First-principles data

## NiFeTe3 [No. 188]
DFT-r2SCAN results
field gradient Vzz (Te): -20.7 ×10²¹ V/m²
field gradient's asymmetry (Te): 0.28

## trirutile MgTa2O6
DFT-r2SCAN results
field gradient Vzz (Mg): 0.49 ×10²¹ V/m²
field gradient's asymmetry (Mg): 0.82
quadrupole coupling size (Mg): 2.37 MHz
highest NQR line (Mg): 0.645 MHz
field gradient Vzz (Ta): -10.5 ×10²¹ V/m²
field gradient's asymmetry (Ta): 0.98

## NiMnP2O7 [C2]
r2SCAN+U results
field gradient Vzz (Ni): 1.17 ×10²¹ V/m²
field gradient's asymmetry (Ni): 0.49
quadrupole coupling size (Ni): 4.59 MHz
highest NQR line (Ni): 2.38 MHz
field gradient Vzz (Mn): 7.13 ×10²¹ V/m²
field gradient's asymmetry (Mn): 0.25

## La2Pd4Sn3Bi [No. 115]
DFT-r2SCAN results
field gradient Vzz (La): 3.52 ×10²¹ V/m²
field gradient's asymmetry (La): 0.81
quadrupole coupling size (La): 17.5 MHz
highest NQR line (La): 3.49 MHz
field gradient Vzz (Bi): -40.6 ×10²¹ V/m²
field gradient's asymmetry (Bi): 0.00

## Mo3AuN [No. 221]
DFT-r2SCAN results
field gradient Vzz (Mo): -11.6 ×10²¹ V/m²
field gradient's asymmetry (Mo): 0.00
quadrupole coupling size (Mo): 6.18 MHz
highest NQR line (Mo): 1.85 MHz
field gradient Vzz (Au): 0.00 ×10²¹ V/m²
field gradient Vzz (N): 0.00 ×10²¹ V/m²

## LaHf2Fe9 [No. 166]
DFT-r2SCAN results
field gradient Vzz (La): -8.05 ×10²¹ V/m²
field gradient's asymmetry (La): 0.00
quadrupole coupling size (La): 40.1 MHz
highest NQR line (La): 8.60 MHz
field gradient Vzz (Hf): 4.70 ×10²¹ V/m²
field gradient's asymmetry (Hf): 0.00

## ScVB3 [No. 63]
DFT-r2SCAN results
field gradient Vzz (Sc): 1.03 ×10²¹ V/m²
field gradient's asymmetry (Sc): 0.74
quadrupole coupling size (Sc): 5.49 MHz
highest NQR line (Sc): 1.11 MHz
field gradient Vzz (V): -4.73 ×10²¹ V/m²
field gradient's asymmetry (V): 0.81

## YMg3Cu [No. 107]
DFT-r2SCAN results
field gradient Vzz (Y): 6.26 ×10²¹ V/m²
field gradient's asymmetry (Y): 0.00
field gradient Vzz (Cu): -1.33 ×10²¹ V/m²
field gradient's asymmetry (Cu): 0.00
quadrupole coupling size (Cu): 7.08 MHz
highest NQR line (Cu): 3.54 MHz

## CaScGa3 [Cmcm]
DFT-r2SCAN results
field gradient Vzz (Ca): 0.68 ×10²¹ V/m²
field gradient's asymmetry (Ca): 0.75
quadrupole coupling size (Ca): 0.675 MHz
highest NQR line (Ca): 0.136 MHz
field gradient Vzz (Sc): -1.68 ×10²¹ V/m²
field gradient's asymmetry (Sc): 0.13

## Sr3Au4 [No. 148]
DFT-r2SCAN results
field gradient Vzz (Sr): -2.36 ×10²¹ V/m²
field gradient's asymmetry (Sr): 0.72
quadrupole coupling size (Sr): 17.4 MHz
highest NQR line (Sr): 2.78 MHz

## YMnSiN [No. 129]
DFT-r2SCAN results
field gradient Vzz (Si): -1.60 ×10²¹ V/m²
field gradient's asymmetry (Si): 0.98
field gradient Vzz (N): -0.85 ×10²¹ V/m²
field gradient's asymmetry (N): 0.29
quadrupole coupling size (N): 0.419 MHz
highest NQR line (N): 0.344 MHz

## Sc8CoZn2 [C2/m]
DFT-r2SCAN results
field gradient Vzz (Co): -2.73 ×10²¹ V/m²
field gradient's asymmetry (Co): 0.27
quadrupole coupling size (Co): 27.7 MHz
highest NQR line (Co): 5.89 MHz
field gradient Vzz (Zn): -4.29 ×10²¹ V/m²
field gradient's asymmetry (Zn): 0.45

## CsMoO2(PO4) [No. 70]
DFT-r2SCAN results
field gradient Vzz (Cs): -9.61 ×10²¹ V/m²
field gradient's asymmetry (Cs): 0.35
quadrupole coupling size (Cs): 0.797 MHz
highest NQR line (Cs): 0.169 MHz
field gradient Vzz (Mo): 7.84 ×10²¹ V/m²
field gradient's asymmetry (Mo): 0.69

## Ti4TaGe3 [No. 140]
DFT-r2SCAN results
field gradient Vzz (Ti): 1.43 ×10²¹ V/m²
field gradient's asymmetry (Ti): 0.88
quadrupole coupling size (Ti): 8.53 MHz
highest NQR line (Ti): 1.67 MHz
field gradient Vzz (Ta): -3.67 ×10²¹ V/m²
field gradient's asymmetry (Ta): 0.00

## BaNiCuGe2 [No. 119]
DFT-r2SCAN results
field gradient Vzz (Ge): 9.03 ×10²¹ V/m²
field gradient's asymmetry (Ge): 0.30
quadrupole coupling size (Ge): 42.8 MHz
highest NQR line (Ge): 7.08 MHz

## ZnSc4Se3 [Cmmm]
DFT-r2SCAN results
field gradient Vzz (Zn): 4.88 ×10²¹ V/m²
field gradient's asymmetry (Zn): 0.09
quadrupole coupling size (Zn): 14.4 MHz
highest NQR line (Zn): 4.31 MHz